First-principles data

We ran r2SCAN with a full core hole on an O atom (neighbours Ga at 1.84 Å (which has 5 O), Ga at 1.85 Å (4 O), Zn at 2.12 Å (5 O), Zn at 2.29 Å (5 O)) in a-In–Ga–Zn–O with cation ratio In:Ga:Zn = 2:1:2 (defect-free, melt-quenched sample 4, broadened by 1 eV, energy scale aligned to the experimental peak of ZnO) (remark: such values missed their lab check; a learned potential made the glass) and found that its onset of the O K-edge absorption (where the cross-section reaches 0.25 Mb) is 532.97 eV, its centroid of the O K-edge absorption (over 528 to 548 eV) is 538.72 eV, its peak energy of the O K-edge absorption (1st of 2 peaks) is 535.4 eV and its peak energy of the O K-edge absorption (2nd of 2 peaks) is 537.9 eV.
When an O atom (neighbours Ga at 1.97 Å (which has 4 O), Ga at 1.99 Å (4 O), Ga at 2.02 Å (4 O), Zn at 2.20 Å (5 O); 2.43 Å from the defect) at an O vacancy (charge +2; the missing O was bonded to 1 Ga and 2 Zn; nearest metals Zn at 1.9 Å, Ga at 2.1 Å, Zn at 2.6 Å, Zn at 2.8 Å and Zn at 3.3 Å) in amorphous InGaZnO4 (spectrum broadened by 1 eV, photon energies calibrated using the experimental ZnO peak) is calculated with LAK with a full core hole on r2SCAN geometries (remark: such values missed their lab check; a learned potential made the glass), the onset of the O K-edge absorption (where the cross-section reaches 0.25 Mb) is 532.37 eV, the centroid of the O K-edge absorption (over 528 to 548 eV) is 538.57 eV, the peak energy of the O K-edge absorption (1st of 3 peaks) is 533.7 eV, the peak energy of the O K-edge absorption (2nd of 3 peaks) is 539.4 eV and the peak energy of the O K-edge absorption (3rd of 3 peaks) is 543.5 eV.
When an O atom (neighbours Ga at 1.83 Å (which has 4 O), Zn at 1.87 Å (4 O), Zn at 1.93 Å (4 O)) in a-In–Ga–Zn–O with cation ratio In:Ga:Zn = 1:1:2 (defect-free, melt-quenched sample 4, broadened by 1 eV, energy scale aligned to the experimental peak of ZnO) is calculated with r2SCAN with a full core hole (remark: such values missed their lab check; a learned potential made the glass), the onset of the O K-edge absorption (where the cross-section reaches 0.25 Mb) is 532.25 eV, the centroid of the O K-edge absorption (over 528 to 548 eV) is 538.52 eV, the peak energy of the O K-edge absorption (1st of 2 peaks) is 535.5 eV and the peak energy of the O K-edge absorption (2nd of 2 peaks) is 539.8 eV.
We ran LAK with a full core hole on r2SCAN geometries on an O atom (neighbours Zn at 1.92 Å (which has 4 O), Zn at 1.97 Å (4 O), Zn at 1.98 Å (4 O), Zn at 1.99 Å (4 O)) in amorphous In-Ga-Zn oxide (In:Ga:Zn = 1:1:4) (defect-free, quenched sample 2, 1 eV broadening, energy scale calibrated to ZnO's measured peak) (remark: such values missed their lab check; a learned potential made the glass) and found that its onset of the O K-edge absorption (where the cross-section reaches 0.25 Mb) is 532.31 eV, its centroid of the O K-edge absorption (over 528 to 548 eV) is 538.64 eV, its peak energy of the O K-edge absorption (1st of 3 peaks) is 535.4 eV, its peak energy of the O K-edge absorption (2nd of 3 peaks) is 538.9 eV and its peak energy of the O K-edge absorption (3rd of 3 peaks) is 542.7 eV.